Simulation summary

According to r2SCAN, Ag2Ga2TeS3 (C2) has an E_form of -0.53 eV atom⁻¹.
At the r2SCAN level, TiNi₂Rh (P4/mmm, #123) shows an E_form of -0.56 eV atom⁻¹.
At the r2SCAN+rVV10 level, CaGe (Cmcm, #63) shows an E_form of -0.77 eV atom⁻¹.
According to PBEsol, Sc₄IrIn₃ (P4/mmm, #123) has an E_form of -0.63 eV atom⁻¹.
At the r2SCAN level, ZnCo₃Fe₈O₁₆ (P-4m2, #115) shows an E_form of -1.55 eV atom⁻¹.
According to r2SCAN, Nd₆Pd₁₃Zn₄ (Im-3m, #229) has an E_form of -0.83 eV atom⁻¹.
At the r2SCAN level, ZnInGaO₄ (R3m, #160) shows an E_form of -1.87 eV atom⁻¹.
At the r2SCAN level, ScPd₆Si₄ (P-6m2, #187) shows an E_form of -0.76 eV atom⁻¹.
At the r2SCAN level, Mn₆RhPt (P4/mmm, #123) shows an E_form of -0.39 eV atom⁻¹.
At the r2SCAN level, GdRu₂Si (Cmcm, #63) shows an E_form of -0.64 eV atom⁻¹.
According to r2SCAN+rVV10, Hf₂MoO₆ (P-1, #2) has an E_form of -3.18 eV atom⁻¹.
According to r2SCAN+rVV10, NdScO3 (Pnma) has an E_form of -3.85 eV atom⁻¹.
At the r2SCAN level, CuAu-I ordered In₀.₅Ga₀.₅As (P-4m2, #115) shows an E_form of -0.40 eV atom⁻¹.
According to r2SCAN+rVV10, ordered LiTe₀.₅S₁.₅ (P2₁/c, #14) has an E_form of -0.81 eV atom⁻¹.
According to HSE06, Cs3FeO3 (P21/c) has an E_form of -1.45 eV atom⁻¹.
According to r2SCAN, Zr36F (P-3m1) (no spin) has an E_form of -0.10 eV atom⁻¹.
According to r2SCAN, MnIr₂Al₄ (R-3m, #166) has an E_form of -0.85 eV atom⁻¹.
According to r2SCAN, Hg₁₅Cd₁₆RuO₁₆Se₁₆ (P1, #1) has an E_form of -0.62 eV atom⁻¹.
At the r2SCAN level, LaNiAs (P6₃/mmc, #194) shows an E_form of -1.18 eV atom⁻¹.
In experiments on CaSeO4 (phase not stated), the formation enthalpy is -265.25 kcal/mol (298 K). According to r2SCAN, scheelite-type CaSeO₄ has an E_form of -1.81 eV atom⁻¹.
According to r2SCAN+rVV10, (NO₂)AsF₆ (P-1, #2) has an E_form of -1.70 eV atom⁻¹.
According to r2SCAN+rVV10, Bi₂AsSe (R-3m, #166) has an E_form of -0.11 eV atom⁻¹.
At the r2SCAN level, Be₂₆NiSe₂₇ (F-43m, #216) shows an E_form of -0.90 eV atom⁻¹.
According to r2SCAN+rVV10, Ba₃Ag₄Bi₄ (Immm, #71) has an E_form of -0.64 eV atom⁻¹.
According to r2SCAN, Gd₃InO₆ (R-3, #148) has an E_form of -3.26 eV atom⁻¹.
At the r2SCAN level, YZrFe4 (F-43m) shows an E_form of -0.08 eV atom⁻¹.
At the r2SCAN level, Cs₃Sr₂H₇ (I4/mmm, #139) shows an E_form of -0.44 eV atom⁻¹.
According to HSE06+D3, Ag₂GeSeS₂ (Cmc2₁, #36) has an E_form of -0.26 eV atom⁻¹.
At the r2SCAN+rVV10 level, Dy₂Mn₁₂P₇ (P-6, #174) shows an E_form of -0.79 eV atom⁻¹.
According to r2SCAN, ThSiS (I4/mmm, #139) (spin-unpolarized) has an E_form of -1.50 eV atom⁻¹.
According to r2SCAN+rVV10, La₄PS₃ (I4/mmm, #139) has an E_form of -2.34 eV atom⁻¹.
According to r2SCAN+rVV10, BaAu₂S₂ (I4₁/amd, #141) has an E_form of -1.07 eV atom⁻¹.